DFT results

monoclinic hafnia (space group P2₁/c, #14), silicon atom occupying a hafnium lattice site next to an interstitial nitrogen atom, in its lowest form at each charge / DD-r2SCAN (remark: not checked against measurements) / relaxation volume at charge +1, Fermi level at the top of the valence band 6.0 Å^3 / defect relaxation volume in charge state +1 at E_F = E_CBM 7.3 Å^3 / gradient of formation energy against tensile biaxial strain, (001) plane, charge +1, p-type limit (E_F at VBM) 42 meV/% / strain derivative of the defect formation energy under uniaxial tension along [100], charge state +1, Fermi level at the VBM -65 meV/%